Compound  Functional  Remark  Bulk/shear modulus ratio  Longitudinal wave speed c_L [km/s]  Speed of sound (transverse waves) [km/s]  Average sound speed v_avg [km/s]  Debye characteristic temperature [K]  κ_ph,min [W/(m K)]
eta-carbide Nb4Ni2C  DFT (r2SCAN)  metallic, and in good metals electrons carry most of the heat  2.26  6.45  3.40  3.80  468  1.3